First-principles data

PBEsol gives the (100) surface of LiFeP (space group P4/nmm) (9.2 Å film) (remark: doubtful: it includes the strain energy of another functional's geometry) a surface energy σ of 1.83 J/m^2.